First-principles data

| crystal | system | method | remark | total energy minus the combined energy of 0.75 BaTiO₃ and 0.25 SrZrO₃, each in the perovskite structure [meV per formula unit] |
|---|---|---|---|---|
| BaTiO₃-based perovskite alloy with 2 Sr on the Ba sublattice and 2 Zr on the Ti sublattice per 8 formula units | one quasi-random cell, stress-free | r2SCAN+rVV10 | not checked against measurements | 6.7 |